Calculated properties

[B3LYP] Hg4Zn2S3Te3 in P3m1, No. 156, 4.5 GPa: calculated min. direct gap = 0.597 eV